{"formula": "PtSn/In2AsP(110) stack", "xc": "r2SCAN meta-GGA", "interface energy [J/m²]": 0.70}
{"formula": "CuZn(110)/diamond-type C(001)", "xc": "r2SCAN+rVV10", "remark": "this method failed its lab check", "work of separation [J/m²]": 3.11, "work of adhesion (at most twice the metal's surface energy) [J/m²]": 3.11, "contact angle [degrees]": 22}
{"formula": "Ba/In2AsP(001) stack", "xc": "r2SCAN meta-GGA", "interface energy [J/m²]": -3.07}
{"formula": "BiOBr monolayer supported on W(110)", "xc": "r2SCAN+rVV10", "unrelaxed work of separation [J/m²]": 0.601, "spacing [Å]": 2.682, "work function of the contact [eV]": 4.906, "change of vacuum level on adding the sheet [eV]": -0.608}
{"formula": "P4mm BaTiO3(110) on P3121 BaZnO2(01-12)", "xc": "r2SCAN+rVV10 with HSE06 band edges", "valence offset (film less substrate) [eV]": -0.86, "conduction offset (film less substrate) [eV]": -1.56}
{"formula": "P21/c HfO2(10-1) on Pm-3m NiAl(110)", "xc": "r2SCAN+rVV10", "remark": "this method missed its lab check", "static permittivity of the film's bulk crystal along the normal": 16.1, "electronic permittivity of the film's bulk crystal along the normal": 4.43}
{"formula": "orthorhombic Sr2Si(001) covered by cubic ZrRh3(100)", "xc": "r2SCAN+rVV10 with HSE06 band edges", "remark": "this method failed a lab check: a barrier's change between two metals on one substrate", "electron barrier [eV]": 0.38, "hole barrier [eV]": 0.41}
{"formula": "Ba on H-terminated diamond(001)", "xc": "r2SCAN meta-GGA", "interface energy [J/m²]": 0.46}
{"formula": "tetragonal CuGaTe2(110) with a chalcopyrite CuAlTe2(110) overlayer, lattice match 3", "xc": "r2SCAN+rVV10 with HSE06 band edges", "remark": "this method missed its lab check", "valence offset (film less substrate) [eV]": -0.31, "conduction offset (film less substrate) [eV]": 0.60}
{"formula": "cubic BeSe(110) with a cubic GaSb(110) overlayer", "xc": "r2SCAN+rVV10 with HSE06 band edges", "valence offset (film less substrate) [eV]": 1.95, "conduction offset (film less substrate) [eV]": -0.77}
{"formula": "tetragonal ZrH2(112)/monoclinic InTaO4(010)", "xc": "r2SCAN+rVV10", "shortest distance across [Å]": 2.09, "interface dipole [eV]": -1.15}
{"formula": "hexagonal BN(0001)/rhombohedral Bi2Te3(0001)", "xc": "r2SCAN+rVV10", "work of separation [J/m²]": 0.28, "shortest distance across [Å]": 3.73, "interface dipole [eV]": -0.19}
{"formula": "Li(110)/CaO(001)", "xc": "r2SCAN+rVV10", "remark": "this method failed a lab check: a work of adhesion's change between two substrates", "work of separation [J/m²]": 0.64, "work of adhesion (at most twice the metal's surface energy) [J/m²]": 0.64, "contact angle [degrees]": 80}
{"formula": "NbRh/InGaP2(001) stack", "xc": "r2SCAN with HSE06 band edges", "remark": "this method failed its lab check", "electron barrier [eV]": 0.83, "hole barrier [eV]": 0.90}
{"formula": "rhombohedral Y2C(0001)/tetragonal HfO2(101)", "xc": "r2SCAN+rVV10", "remark": "this method failed a lab check: work of separation", "work of separation [J/m²]": 1.84}
{"formula": "amorphous Si0.8Ti0.2O2 on GaN", "xc": "r2SCAN meta-GGA", "remark": "a learned potential made the glass", "insulator density [g/cm³]": 2.360, "insulator's optical permittivity": 2.444}